crystal, space group, system, method, result
ordered Hf0.75Ti0.25Se1.25Te0.75, "P3m1, trigonal", "Cl_Se (site 5 of 5), 20% Cl", HSE03, N(E) within ~0.4 eV of EF 0.337 states/eV per atom
Zr3Nb2Ge3, P63/mcm, "neutral Zr-on-Nb antisite, 32-atom cell", rMS-RPBEl, N(E) within ~0.4 eV of EF 0.560 states/eV per atom
AlCo4La, "P-6m2, hexagonal", "Zr_La, 1 in 6", hybrid DFT (HSE06), N(E) within ~0.4 eV of EF 0.391 states/eV per atom; spin polarization near the Fermi level -6.04 %; cell spin magnetic moment 39.06 Bohr magnetons; maximum local spin moment 2.238 Bohr magnetons
GaNi3Ca2Si4, "P-4m2, tetragonal", "Hf_Ca, 1 in 8", DFT (r2SCAN), N(E) within ~0.4 eV of EF 0.352 states/eV per atom
Ti2NbSi2C5, "P3m1, trigonal", "Ge_C (next to 3 Si and 1 Ti), 1 in 15", hybrid DFT (HSE06), N(E) within ~0.4 eV of EF 0.245 states/eV per atom
A15 IrMo3, -, -, r²SCAN+rVV10, N(E) within ~0.4 eV of EF 1.064 states/eV per atom
AlAg6, "C2/m, monoclinic", "Au_Ag (next to 11 Ag and 1 Al), 1 in 24", BEEF-vdW, N(E) within ~0.4 eV of EF 0.271 states/eV per atom
In2PdRh, "P4/mmm, tetragonal", "C_i^×, 32-atom cell", MS-PBEl, N(E) within ~0.4 eV of EF 0.393 states/eV per atom